According to GW (G0W0 from PBEsol), Mg2AsBr (space group No. 160) (under an applied pressure of 6 GPa) has a calculated minimum direct band gap of 0.978 eV.
According to GGA-PBE, B2 ruthenium monoaluminide (space group No. 221) (+1.2% uniaxial deformation along [001]) has a D(E) averaged from about 0.2 eV below to about 0.2 eV above E_F of 0.808 states/eV per atom, a mean magnitude of the group velocity on the Fermi surface of 5.446 10⁵ m/s, an energy difference ΔE with respect to the unstrained lattice of 1.333 meV atom⁻¹ and a uniaxial normal stress (compression negative) of 2.635 GPa.
At the GGA-PBEsol level, NiPtGe2 (space group No. 14) shows an a of 7.104 Å, a cell parameter along the b axis of 5.934 Å, a c-axis length of 5.554 Å, a volumetric mass density of 11.32 g/cc, an average nearest-neighbor distance of 2.386 Å and a conventional-cell β of 90.06 degrees.
According to DFT-LDA, AlB3N4 (space group No. 115) (under biaxial strain of +1.5% in the (110) plane) has an orientationally averaged effective hole mass (harmonic average) of 0.799 m0, an energy difference ΔE with respect to the unstrained lattice of 6.032 meV atom⁻¹ and a mean biaxial stress (tension positive) of 9.608 GPa.
According to GGA-PBE, BaGeO2S (space group No. 123) (under an applied pressure of 10 GPa) has a DOS(E_F) of 0.193 states/eV per atom.
According to MEAM (force field), MnFe2Co (space group R-3m) has a bulk modulus of 176 GPa.
At the DFT-LDA level, W3NbS8 (space group No. 44) (under biaxial strain of -3% in the (010) plane) shows a D(E) averaged from about 0.4 eV below to about 0.4 eV above E_F of 0.284 states/eV per atom.
At the GGA-PBE level, TiHfMg2O6 (space group No. 25) shows a lowest Γ-point phonon frequency excluding acoustic modes (imaginary reported as negative) of 25.65 cm-1, a one-third of the trace of the high-frequency dielectric tensor of 3.811 and a direction-averaged n(0) of 1.952.
At the rev-vdW-DF2 level, Sn2Ga2O5 (space group P-3m1) (on the lattice of Ge2Ga2O5) shows a calculated energy band gap of 0.00 eV.
At the GGA-PBEsol level, a free-standing 2D crystal of MoS2 (moly disulfide) (uniaxial strain of -1.5% parallel to the shortest primitive vector) shows an E_vac − E_CBM of 3.97 eV.
According to rev-vdW-DF2, NiCoI4 (space group No. 12) (under biaxial strain of +2% in the (100) plane) has a longest Co bond length in the first coordination shell of 2.698 Å and an ε_zz (z normal to the (100) plane) of -1.111 %.
At the SevenNet-l3i5 (machine-learned potential) level, NbTaTiC3 (space group No. 107) shows a bulk modulus of 288 GPa.
At the PBE0@PBE level, SnZrPb2O6 (space group No. 160) (under biaxial strain of +1.6% in the (0001) plane) (remark: doubtful: the step to a band edge, which was taken from another method's bands, may not hold here) shows a calculated energy band gap of 5.09 eV.
According to PBEsol0, GeSi5 (space group P3m1) (at 2 GPa) has a calculated energy band gap of 1.72 eV.
At the rev-vdW-DF2 level, Ge2SbScTe5 (space group No. 156) shows a calculated minimum direct band gap of 0.412 eV.
At the MACE-MPA-0 (machine-learned potential) level, GeHfO4 (space group P-421m) shows a bulk modulus of 187 GPa. When GeHfO4 (I41/a) is measured, the bulk modulus is 242 GPa.
According to PBE+U, TlRhEu (space group No. 62) has a cell volume per atom of 24.4 Å3/atom.
According to SevenNet-0 (machine-learned potential), GeZrO3 (space group No. 221) has a cell volume per atom of 14.2 Å3/atom.
According to GGA-PBE, InTlMg2H6 (space group No. 123) has a cell volume per atom of 13.0 Å3/atom.
According to HSE06@PBE, a free-standing 2D crystal of Ge2PtS3Se3 (remark: doubtful) has an E_vac − E_CBM of 4.83 eV.
According to GGA-PBE, TiBeCTe (space group No. 24) (remark: doubtful: it includes the strain energy of another functional's geometry) has an enthalpy of formation of 0.02 eV/atom.
According to GGA-PBEsol, MnPtSb (space group F-43m) has a bulk modulus of 130 GPa.
According to PET-OMat-S (machine-learned potential), Ni9Fe2Mn (space group No. 123) (under biaxial strain of +1.6% in the (001) plane) has a cell volume per atom of 11.3 Å3/atom.
At the rev-vdW-DF2 level, Au2ZnSnS4 (space group I-42m) shows a calculated energy band gap of 0.00 eV.
At the GGA-PBE level, Sc3La4LuSi4 (space group No. 12) shows a D(E) averaged from about 0.4 eV below to about 0.4 eV above E_F of 1.060 states/eV per atom.
According to GGA-PBEsol, Ir2Mn5Mo (space group No. 38) (under biaxial strain of +1.6% in the (010) plane, other dimensions fixed) has an average nearest-neighbor distance of 2.484 Å, a shortest Mn–neighbor distance in the first coordination shell of 2.442 Å and a longest Mn bond length in the first coordination shell of 2.822 Å.
According to r²SCAN, Ti8CN3 (space group No. 10) (+3% uniaxial deformation along [010]) has a cell volume per atom of 12.7 Å3/atom.
According to HSE, MnBi2SnO6 (space group Cm) has a magnetic moment per atom of 0.49 μ_B/atom.
According to PET-OMat-S (machine-learned potential), SnIn2Au9 (space group No. 164) has an enthalpy of formation of -0.08 eV/atom.
At the MACE-MPA-0 (machine-learned potential) level, Ni3Pd2Co3 (space group No. 6) (remark: without LO-TO splitting) shows a maximum zone-center phonon frequency (no LO-TO splitting) of 259 cm-1.
At the DFT-LDA level, MnTiO4 (space group Cmmm) (+1.6% biaxial strain in the (100) plane) shows a longest O bond length in the first coordination shell of 2.009 Å and an ε_zz (z normal to the (100) plane) of -0.626 %.
At the GGA-PBEsol level, rock-salt indium monoarsenide (+1.6% uniaxial deformation along [110]) shows a volumetric mass density of 6.937 g/cc, an average nearest-neighbor distance of 2.822 Å, a shortest In–neighbor distance in the first coordination shell of 2.822 Å, a longest In bond length in the first coordination shell of 2.837 Å and an avg. transverse strain ε_T of -0.543 %. Experimentally, unstrained InAs (zincblende, F-43m) has a density of 5.667 g/cm³.